Task: estimate the r²SCAN result for Nb4P4SeS3 in C2 (remark: doubtful: it includes the strain energy of another functional's geometry).
Answer: formation enthalpy -0.93 eV per atom

Task: estimate the PET-OMat-S (machine-learned potential) result for SnCs<sub>2</sub>Br<sub>3</sub>I<sub>3</sub> in No. 42.
Answer: formation enthalpy -1.23 eV per atom

Task: estimate the r²SCAN result for ordered Sn<sub>0.375</sub>Si<sub>0.125</sub>Ge<sub>0.5</sub> in No. 215.
Answer: formation enthalpy 0.06 eV per atom

Q: What does DFT-LDA give for Bi<sub>2</sub>Ca in No. 63 (remark: doubtful: it includes the strain energy of another functional's geometry)?
A: The formation enthalpy is -0.61 eV per atom.

Q: What does r²SCAN give for YTaW4 in F-43m (remark: doubtful: it includes the strain energy of another functional's geometry)?
A: The formation enthalpy is 0.11 eV per atom.

Task: estimate the PBE+D3(BJ) result for low cristobalite (silica) (remark: doubtful: it includes the strain energy of another functional's geometry).
Answer: formation enthalpy -2.70 eV per atom
When it is measured, the formation enthalpy is -909.5 kJ/mol (α-cristobalite, 298 K).

Task: estimate the DFT-LDA result for a sheet of In2SSe2 in Cm (1 layer) (remark: doubtful: it includes the strain energy of another functional's geometry).
Answer: formation enthalpy -0.49 eV per atom

Task: estimate the optB88-vdW result for Cs2TiBrI4Cl in Cm.
Answer: formation enthalpy -1.75 eV per atom

Task: estimate the GGA-PBE result for schiavinatoite (BNbO<sub>4</sub>) (remark: doubtful: it includes the strain energy of another functional's geometry).
Answer: formation enthalpy -2.57 eV per atom

Task: estimate the GGA-PBE result for HgCd<sub>2</sub>S<sub>3</sub> in No. 156.
Answer: formation enthalpy -0.46 eV per atom

Task: estimate the GGA-PBEsol result for Rh2CoNiAl4 in P4/mmm.
Answer: formation enthalpy -0.83 eV per atom

Task: estimate the PET-OMAD-S (machine-learned potential) result for ordered GaP<sub>0.5</sub>As<sub>0.5</sub> in No. 31.
Answer: formation enthalpy -0.35 eV per atom

Task: estimate the PET-OMAD-S (machine-learned potential) result for Ga<sub>4</sub>Na in No. 139.
Answer: formation enthalpy -0.14 eV per atom

Q: What does GGA-PBEsol give for ordered Mg<sub>0.125</sub>Cd<sub>0.5</sub>Zn<sub>0.375</sub>O in No. 6?
A: The formation enthalpy is -1.40 eV per atom.

Task: estimate the GGA-PBE result for Hf<sub>4</sub>CN in No. 65.
Answer: formation enthalpy -0.97 eV per atom

Task: estimate the rev-vdW-DF2 result for an ultrathin sheet of SnSb<sub>2</sub>Te<sub>4</sub> in No. 166 (1L).
Answer: formation enthalpy -0.12 eV per atom

Task: estimate the GGA-PBEsol result for Na3CoF6 in Fm-3m.
Answer: formation enthalpy -2.30 eV per atom

Task: estimate the GGA-PBEsol result for Sn<sub>2</sub>GeSeTe<sub>2</sub> in No. 156 (remark: doubtful: it includes the strain energy of another functional's geometry).
Answer: formation enthalpy -0.29 eV per atom

Q: What does SCAN give for InY<sub>3</sub>N<sub>4</sub> in No. 221 (remark: doubtful: it includes the strain energy of another functional's geometry)?
A: The formation enthalpy is -1.48 eV per atom.

Task: estimate the optB88-vdW result for ordered Sc<sub>0.25</sub>Al<sub>0.75</sub>N in No. 8 (remark: doubtful: it includes the strain energy of another functional's geometry).
Answer: formation enthalpy -1.82 eV per atom

Q: What does GGA-PBEsol give for Sn<sub>2</sub>CGe in No. 160 (remark: doubtful: it includes the strain energy of another functional's geometry)?
A: The formation enthalpy is 0.66 eV per atom.

Task: estimate the PBE+D3(BJ) result for ordered In<sub>0.5</sub>Al<sub>0.125</sub>Ga<sub>0.375</sub>S<sub>0.25</sub>Se<sub>0.75</sub> in No. 156.
Answer: formation enthalpy -0.54 eV per atom

Task: estimate the GGA-PBE result for La2NiS4 in I4/mmm.
Answer: formation enthalpy -1.51 eV per atom

Task: estimate the DFT-LDA result for ordered PtS<sub>0.75</sub>SeTe<sub>0.25</sub> in No. 6 (remark: doubtful: it includes the strain energy of another functional's geometry).
Answer: formation enthalpy -0.38 eV per atom